Simulation summary

compound, symmetry, case, method, remark, result
AlAs, F-43m, "O on As's site at the Al core of the 30° Shockley partial, Burgers vector 1/6⟨112⟩, line along ⟨110⟩, glide plane (111), core structure: glide set, with its core atoms paired along the line, one defect per 16.1 Å of line", DFT (r2SCAN), not checked against measurements, "transition level above the bulk valence band (+1/0, in the bulk) 1.14 eV; transition level above the bulk valence band (0/-1, in the bulk) 1.29 eV"
GaP, F-43m, "Zn_Ga at the Ga core of the Lomer edge dislocation, Burgers vector 1/2⟨110⟩, line along ⟨110⟩, glide plane (001), core structure: 5/7 ring, one defect per 15.4 Å of line", DFT (r2SCAN), "not checked against measurements; includes the potential of a charged line, which depends on the cell; the crystal between the cell's cores is strongly sheared", "transition level above the bulk valence band (+1/-1, at the core) 0.46 eV"
InP, F-43m, "Mn_In at the In core of the perfect 60° dislocation, Burgers vector 1/2⟨110⟩, line along ⟨110⟩, glide plane (111), core structure: glide set, with a 5/7 ring and a single period, one defect per 16.7 Å of line", HSE06 on r2SCAN geometries, "not checked against measurements; includes the potential of a charged line, which depends on the cell", "transition level above the bulk valence band (0/-1, at the core) 0.29 eV"
GaAs, F-43m, "Ni interstitial at the Ga core of the perfect 60° dislocation, Burgers vector 1/2⟨110⟩, line along ⟨110⟩, glide plane (111), core structure: glide set, with a 5/7 ring and a single period, one defect per 16.0 Å of line", DFT (r2SCAN), not checked against measurements, "transition level above the bulk valence band (+1/0, in the bulk) 0.17 eV"